rev-vdW-DF2 run on Ni(CH2CHCH2)2 on Ni(111) finished: shortest bond from adsorbate Ni to surface Ni = 2.34 Å, shortest bond from adsorbate C to surface Ni = 2.09 Å, longest Ni-C bond length within the adsorbate = 2.26 Å, longest C-C bond length within the adsorbate = 1.47 Å
rev-vdW-DF2 run on NiCl2 adsorbed on the Al/Ni-terminated NiAl(110) surface finished: shortest bond from adsorbate Ni to surface Ni = 2.49 Å, shortest bond from adsorbate Ni to surface Al = 2.65 Å, shortest bond from adsorbate Cl to surface Al = 2.34 Å, Ni-Cl bond length within the adsorbate = 2.15 Å